Calculated properties

r2SCAN+rVV10 gives trigonal Ni2SnTe3 in P-3m1 an avg. Bader vol. (Ni) of 13.3 Å3, an avg. Bader vol. (Sn) of 23.7 Å3 and an avg. Bader vol. (Te) of 27.9 Å3.